Calculated properties

an extra Ir atom in amorphous La2Hf2O7 (charge +1, mean over cells) was studied in r²SCAN+rVV10 on r²SCAN geometries (remark: not checked against measurements; a learned potential made the glass; a lower path may be missing), where its migration barrier over 10 Å from the lowest-energy site equals 2.69 eV. the protonolysis reaction Ta(CH3O)5(g) + N2H4(g) → Ta(NH2NH)(CH3O)4(g) + CH3OH(g) was studied in transition-state theory with Eckart tunneling on ωB97M-V//ωB97X-D3(BJ) (remark: this method missed its lab check on rates), where its log10 of the reaction efficiency k/k_coll at 100 °C in the high-pressure limit equals -7.4, its log10 of the reaction efficiency k/k_coll at 200 °C in the high-pressure limit equals -7.1, its log10 of the reaction efficiency k/k_coll at 300 °C in the high-pressure limit equals -6.9 and its log10 of the reaction efficiency k/k_coll at 400 °C in the high-pressure limit equals -6.7. Within HSE06 on r²SCAN geometries, an O atom (bonded to 2 Ga and 1 Zn; 2.59 Å from the defect) at an O vacancy with one H 2.1 Å away (charge -1; as H on metal; the missing O was bonded to 3 Ga; the metals nearest to the vacant site are Ga at 1.5 Å, Ga at 1.7 Å, Ga at 2.5 Å, Ga at 3.5 Å and Zn at 3.5 Å) in amorphous Ga-Zn-O with Ga:Zn = 5:1 (remark: such values missed their lab check; a learned potential made the glass; metals trap two of the electrons) is found to have a NQCC C_Q for ¹⁷O of 5.23 MHz. SiHCl2 on Si-terminated CoSi2(111) with 0.7 iPr-DAD nm⁻² preadsorbed (1.49 nm² cell, iPr-dad: 1,4-diisopropyl-1,4-diazabutadiene) was studied in rev-vdW-DF2, where its minimum adsorbate–surface Si–Co distance equals 2.29 angstrom, its shortest Si_ads–Si_surf distance equals 2.84 angstrom, its chlorine–silicon bond length in the adsorbate equals 2.13 angstrom and its silicon–hydrogen bond length in the adsorbate equals 1.50 angstrom. Within hybrid DFT (HSE06), the C–Al complex (C_i–Al_C) in C (carbon) (space group Fd-3m) (lowest-energy configuration for each charge state) is found to have a relaxation volume in charge state -2 with the Fermi level at the valence band maximum of 20.4 Å3, a relaxation volume for q = -2, E_F at the CBM of 18.7 Å3, a lowest (most negative or least positive) strain derivative of the formation energy among defect orientations, (001) biaxial tension, charge state -2, Fermi level at the valence band maximum of -1279 meV/%, a maximum dE_f/dε over defect orientations for biaxial tensile strain in the (001) plane, q = -2, E_F at the VBM of -610 meV/%, a minimum ∂E_form/∂ε over orientations, uniaxial tension along [110] with lateral relaxation, charge state -2, Fermi level at E_v of -707 meV/% and a maximum strain derivative of the defect formation energy over orientations, uniaxial tension along [110], charge state -2, Fermi level at the VBM of -250 meV/%. Within vdW-DF2, Ru(EtCp)2 adsorbed on bare cubic TaN(100), distorted (molecularly adsorbed at 0.65 per nm²) (remark: partly dissociated, with a bond stretched by over 18%; the thin slab distorts; the surface is metastable, as it has a lower form; a bond of the surface opens) is found to have a shortest Ru-Ta bond length between adsorbate and surface of 2.31 angstrom. RuAl(110)/SiO2(0001) coincidence interface (α-quartz, O-terminated), P on Ru site (one solute atom per 1.26 nm², with SiO2 strained 1.1% and -1% to fit a 10:6 surface-cell match at 0° rotation) was studied in RPBE (remark: the same calculation in r2SCAN missed its lab check; an idealized interface, with no sites tried inside the SiO2; the partner has distorted; the host has moments that may be an artifact; the interface was relaxed in a higher electronic state; the conductor would break within itself first; the fracture surfaces are metastable; the bare oxygen-rich face may have a lower form), where its Rice-Wang ΔW_sep per solute, solute retained on the cleaved RuAl surface (< 0 embrittling) equals 0.14 eV. Within r²SCAN+rVV10, wurtzite AlN co-doped with Mg (8.33% of cation sites) and Ti (8.33% of cation sites) ((0001)-oriented film at +1% epitaxial strain, biaxial, one Al40Mg4Ti4N48 special quasirandom structure, uniform switching through the hexagonal layered (h-BN-type) phase) is found to have a saddle-point volume per cation site of 19.05 Å3, a saddle-point c/a ratio of 1.370 and a theoretical band gap (at the transition state) of 1.33 eV. Within DD-r²SCAN, the P–P complex (P_Si–P_Si) in beta-silicon nitride (space group P63/m) (overall spin moment 1 μB when the defect charge is -1, 0 μB when it is -2) (remark: it has rearranged away from the named sites; one charge is never the lowest (negative U); such values missed their lab check) is found to have an emission FWHM at 0 K for hole capture in charge state -2 of 0.66 eV. Within PBE0-D3(BJ)/SMD//B3LYP-D4, the aqueous oxidation of the Si-H bond of Si(SiH3)2F-H (a cluster model of silicon) by H2O2 with F⁻ (3 further explicit waters, etchant at 1 mol/L, its parts already together, multistep oxidation) (remark: this method missed its lab check) is found to have a ΔG‡ at 25 °C (maximum rise in G from the reactants or any prior on- or off-path minimum) of 62.5 kJ/mol and a common logarithm of the transition-state theory (TST) rate per bond per second with 1 molar pre-associated etchant at 25 °C of 1.8. Within DD-r²SCAN, the vacancy–C complex (V_O–C_O) in α-alumina (space group R-3c) (total magnetic moment 1 μB for q = -1 and 0 μB for q = -2, metastable configuration at q = -1) (remark: such values missed their lab check) is found to have a classical (Franck-Condon) emission energy for radiative electron capture at charge -1 of 2.61 eV, a vertical optical ionization energy, electron to the conduction band, initial charge state -2 of 5.49 eV, a vertical emission energy for radiative hole capture at charge state -2 of 4.66 eV and a vertical absorption energy for exciting a valence band electron to the defect at charge -1 of 7.54 eV. A substitutional Mn impurity at the Ti site (Mn_Ti) in tetragonal strontium titanate (space group I4/mcm) (charge 0, spin 3/2, about C1 symmetry, nucleus: Sr with 12 O at 2.67 to 2.88 Å, 3.34 Å from the atom with the most spin, mean of 6 alike) was studied in r²SCAN on HSE06 geometries (remark: some of the distortion may be the host's own; its structure isn't quite that of the measured centre), where its nuclear quadrupole coupling constant of ⁸⁷Sr equals 2.50 MHz and its atomic spin population (Voronoi partitioning) equals 0.002 electrons. The vacancy–P complex (V_Si–P_Si) in 4H-silicon carbide (space group P63mc) (h and k Si sites, moment 3 μB for q = 0 and 2 μB for q = -1, metastable structure for q = -1) was studied in hybrid DFT (HSE06) (remark: the spin is unsure; such values missed their lab check), where its full width at half maximum of the emission band at 0 K for electron capture at charge 0 equals 0.33 eV and its emission FWHM at 0 K for hole capture in charge state -1 equals 0.35 eV. Within B3LYP-D4/C-PCM with no outer waters, aqueous [Ga(C5H7NO4)(H2O)3]⁺ (octahedral, singlet, ligand bound by 1 amine N and 2 carboxyl O; ligand, in any protonation state: L-glutamate) is found to have a highest normal-mode frequency (harmonic) of 3794 cm^-1. The P–P complex (P_Si–P_Si) in sinoite (disilicon dinitride oxide) (lowest-energy configuration for each charge state) was studied in DD-r²SCAN (remark: not checked against measurements), where its lowest eigenvalue of the elastic dipole tensor in charge state 0 (positive for lattice expansion) equals -11.6 eV, its intermediate principal elastic dipole component, charge 0 (sign convention: positive = expansive) equals -4.1 eV and its P_1 in the 0 charge state (elastic dipole principal values ordered P_1 ≥ P_2 ≥ P_3, positive for dilatation of the crystal) equals 8.9 eV. aqueous [La(C4H5O6)(H2O)7]²⁺ (square antiprismatic, singlet, ligand bound by 1 carboxyl O, protonated at alcohol O ×2 and carboxyl O; ligand, in any protonation state: L-tartrate) was studied in ωB97M-V/SMD//B3LYP-D4 with no outer waters, where its La IAO atomic charge equals 1.77 e, its IAO charge on the L-tartrate ligand equals -0.60 e, its mean IAO fragment charge per aquo ligand equals 0.12 e and its q_IAO(most positive H) equals 0.429 e. A substitutional Ag impurity at the Al site (Ag_Al) in AlN (aluminum nitride) (charge -1, spin 1/2, about C3v symmetry, nucleus: Al with 4 N at 1.89 to 1.91 Å, 7.09 Å from the atom with the most spin) was studied in PBEsol on HSE06 geometries, where its e²qQ/h of ²⁷Al equals 1.34 MHz and its atomic spin population (Voronoi partitioning) equals 0.005 electrons. Within BEEF-vdW on rescaled rev-vdW-DF2 geometries, substitutional Sc at a lattice site 4.5 Å below the stepped Rh(211) surface (remark: the same calculation in rev-vdW-DF2 missed its lab check on pure metals) is found to have an E_f(Sc_Rh) with respect to solid Sc and Rh of -1.97 eV. Within rev-vdW-DF2//r²SCAN+rVV10, the etch step F2(g) → F (on a further Si) + F (on the site's neighbour Si), with the surface's P-Si and Si-Si parted (the first reaction of F2 near the Si-Si back bond of (*Si)2(*SiF)SiF; doped with P; P in place of a subsurface Si, two bonds from the site) on dimerized Si(100)-(2×1) with one terminal Si-F bond per dimer atom (periodic slab with a lateral area of 1.18 nm²) (remark: not checked against measurements; a state is metallic, and so sensitive to the k-mesh; for very heavy doping, and the dopant's effect is uncertain by about 0.1 eV) is found to have a reaction energy from separated reactants to product of -6.89 eV. missing O atom with H added, near the boundary of amorphous La2O3 on amorphous SiO2 (2.4 Å deep in a-La2O3, measured from interface 1) was studied in hybrid DFT (HSE06) (remark: one site in one model; a lower structure may be missing; the passivant doesn't stay bonded at the defect; an unsure charge correction; its depth differs with its charge; not checked against measurements), where its binding energy (positive if bound) relative to interstitial H 5.5 Å into the amorphous La2O3, Fermi level at the VBM of amorphous La2O3 equals -0.03 eV. Within r²SCAN+rVV10, the ligand transfer Cl* + Ga(CH3)3 → CH3* + GaCl(CH3)2, which hands CH3 to a top Ni atom (originally bonded to 5 Cl) on NiCl2(10-14) (1.44 nm² cell) (remark: its electronic state is in doubt; the product has a lower form) is found to have a new carbon–nickel bond length in the product of 1.96 angstrom. An ordered monolayer of the carboxylic acid C13H10O2 (R-COOH → RCOO* + ½ H2, R = biphenyl-4-yl) on bare Ni(111) surface (surface density 4.81 molecules per nm², 2 in each cell) was studied in r²SCAN+rVV10 on rev-vdW-DF2 geometries (remark: not checked against measurements), where its SAM formation energy per molecule vs the unfunctionalized surface and gas-phase precursor (negative if exothermic) equals -1.90 eV and its work function of the bare surface equals 5.04 eV. In on Si's site near the interface of pseudomorphic Si0.75Ge0.25 on Si(001) (2.1 Å from interface 1 on the Si0.75Ge0.25 side, site with 4 Si neighbors) was studied in hybrid DFT (HSE06) (remark: one site in one model), where its net magnetic moment (spin only) in charge state -1 equals 0.00 Bohr magnetons, its shortest bond length of the In atom, to Si, charge state -1 equals 2.515 angstrom and its intrinsic atomic orbital charge, In atom, q = -1 equals -0.10 e. A recoiling N atom in BN (space group F-43m) (bonded to 4 B, 184-atom cell at 0 K, kicked along [-0.08 -1 -0.75], 33° from pointing at a bonded neighbour, on a line that passes 0.4 Å from the N atom 2.5 Å ahead, one trajectory after a recoil of 32.6 eV) was studied in PBEsol on r²SCAN geometries (remark: not checked against measurements), where its stored defect energy after relaxation equals 13.94 eV.